Simulation summary

HSE06+D3(BJ) predicts that substitutional Sb on the S site (next to 3 Nb) in NbPtS$_4$ (P$\bar{3}$m1, trigonal) (on 1 of 16 sublattice sites) (remark: doubtful) has a substitutional energy of 1.98 eV.
r2SCAN+SOC predicts that the (110) surface of RhAl$_8$ (I4/mmm, tetragonal) (d$_{slab}$ = 11.9 Å) has a work function Φ of 4.65 eV.
DFT-HSE06 predicts that a neutral vacant O site (site 3 of 3) in VAl$_4$O$_7$ (Cmcm, orthorhombic) (cell size N$_{atoms}$ = 24) has a theoretical widest band gap in the vicinity of the Fermi level of 2.928 eV, a theoretical energy separation between the highest filled and lowest empty states of 2.928 eV, a total spin moment per cell of 6 μ_B and a maximum site-projected spin moment of 2.452 μ_B.
DFT-r2SCAN predicts that a neutral vacant F site (site 3 of 3) in Mg$_2$AgF$_5$ (Cmcm, orthorhombic) (cell size N$_{atoms}$ = 48) has an average outward displacement of the defect's nearest neighbors of 0.139 Å and a largest displacement of a host atom of 0.658 Å.
DFT-r2SCAN predicts that substitutional As on the O site (site 1 of 2) in paramelaconite (Cu$_4$O$_3$) (on 1 of 12 sublattice sites) has a substitutional energy of 4.04 eV.
PET-OMAD-S (machine-learned potential) gives a neutral vacant In site in La$_3$Pd$_2$CuIn$_3$ (P31m, trigonal) (27-atom supercell, elemental reference states) a formation energy E$_f$ of 1.49 eV.
TASK predicts that Se substituting for Cl in Cs2TlTiCl6 (R-3) (1 in 18) has a total spin moment per cell of 2 μ_B and a maximum site-projected spin moment of 0.973 μ_B.
DFT-r2SCAN predicts that P substituting for C (next to 6 Zr) in HfZr3C2 (P-3m1) (1 in 12) has a substitutional energy of -0.19 eV.
DFT-r2SCAN predicts that the (100) surface of Ta2W3Si10 (C2/m) (12.5 Å film) has an E$_{surf}$ of 2.34 J m-2.
DFT-PBEsol gives a neutral Pt vacancy (site 2 of 4) in Ta2Pt9Ag (P4/mmm) (24-atom cell) a density of states within about 0.4 eV of the Fermi energy of 0.425 states/eV per atom.
AM05 gives the (110) surface of YScAgZn (F$\bar{4}$3m, cubic) (d$_{slab}$ = 4.9 Å) a work function Φ of 2.60 eV.
DFT-HSE06 predicts that the (010) surface of In$_4$PAs$_3$ (Cm, monoclinic) (d$_{slab}$ = 6.4 Å) has an ionization energy of 5.38 eV.
DFT-r2SCAN gives substitutional Pb on the Pd site (11-fold site) in hexagonal Pd$_2$Ge (x_Pb = 5.56%) a cell length a of 6.756 Å, a c-axis lattice parameter of 3.544 Å, a mean dopant–neighbour distance over the 11 closest atoms of 2.973 Å and a change in average atomic volume of 3.534 %.
DFT-HSE06 predicts that substitutional Br on the O site in rutile VO$_2$ (on 1 of 16 sublattice sites) (remark: doubtful: the cells may differ in a second way, such as a distortion that only some of them made, so their differences needn't come from the stated change) has a density of states within about 0.4 eV of the Fermi energy of 0.000 states/eV per atom.
GAM gives substitutional Ni on the Ga site (site 2 of 2) in CdGa$_4$O$_7$ (C2/c, monoclinic) (on 1 of 8 sublattice sites) (remark: doubtful: it includes the strain energy of another functional's geometry) a substitutional energy of 4.13 eV.
HSE06+D3(BJ) predicts that Nb2VS6 (Cm) has a ΔH$_f$ of -1.25 eV per atom.
DFT-PBEsol gives the (100) surface of CePdAl$_3$ (I4mm, tetragonal) (d$_{slab}$ = 6.4 Å) an E$_{surf}$ of 1.54 J m-2.
In the lab, TaRh (phase not stated) shows a band gap of 0 eV (a metal, no gap). r2SCAN-L gives TaRh (P4/nmm, tetragonal) a theoretical bandgap energy of 0.00 eV.
DFT-HSE06 predicts that Al5P3Sb2 (Imm2) has a theoretical bandgap energy of 1.34 eV.
HISS+SOC predicts that a neutral vacant S site (next to 1 Sn and 2 Ta) in a sheet of TiSn$_2$TaS$_8$ (cell size N$_{atoms}$ = 36) (remark: doubtful) has a work function Φ of 5.49 eV.
DFT-HSE06 gives the (11$\bar{2}$0) surface of TaCoNiSi$_3$ (R3m, rhombohedral) (d$_{slab}$ = 9.6 Å) (remark: doubtful: it includes the strain energy of another functional's geometry) an E$_{surf}$ of 2.15 J m-2.
DFT-PBEsol gives AuCuGa$_2$O$_4$ (P$\bar{6}$m2, hexagonal) a lowest optical phonon frequency at Γ (imaginary shown as negative) of 50.13 cm^-1.
DFT-r2SCAN predicts that Rb$_2$NaIrBr$_6$ (P$\bar{3}$m1, trigonal) has an atomic volume of 33.5 Å³/atom.
DFT-r2SCAN predicts that the (100) surface of TaNb$_2$Al$_9$ (C2/m, monoclinic) (d$_{slab}$ = 4.3 Å) has an E$_{surf}$ of 2.35 J m-2.
rev-vdW-DF2 predicts that the (001) surface of CdHfF$_6$ (Fm$\bar{3}$m, cubic) (d$_{slab}$ = 8.4 Å) has a theoretical lowest direct bandgap of 5.173 eV.
mBEEF gives Ba$_2$SrPd$_4$Bi$_3$ (C222, orthorhombic) a density of states within about 0.4 eV of the Fermi energy of 0.462 states/eV per atom.
DFT-PBEsol gives the (100) surface of Ta2SnSe4 (Imm2) (3.4 Å film) an E$_{surf}$ of 0.91 J m-2.
DFT-PBEsol predicts that the (11$\bar{2}$0) surface of Mo$_3$RuCo$_2$Si$_3$ (P3m1, trigonal) (d$_{slab}$ = 5.9 Å) has a density of states within about 0.2 eV of the Fermi energy of 0.754 states/eV per atom.
DFT-r2SCAN gives a neutral vacant O site in SnB$_2$TiO$_6$ (R$\bar{3}$, rhombohedral) (40-atom supercell, elemental reference states) (remark: doubtful) a formation energy E$_f$ of 5.75 eV.
DFT-r2SCAN gives the (100) surface of Nb3N (Pnma) (8.2 Å film) a theoretical bandgap energy of 0.00 eV.
DFT (LDA) predicts that a neutral vacant Hg site (next to 2 S and 2 Te) in Cd$_2$Hg$_2$STe$_3$ (P1, triclinic) (32-atom supercell, elemental reference states) (remark: doubtful: it includes the strain energy of another functional's geometry) has a formation energy E$_f$ of 2.17 eV.
DFT-HSE06 predicts that substitutional Cd on the Cu site in Cu$_2$In$_2$S$_3$Te (C2, monoclinic) (on 1 of 8 sublattice sites) (remark: doubtful: it includes the strain energy of another functional's geometry) has a substitutional energy of 0.84 eV.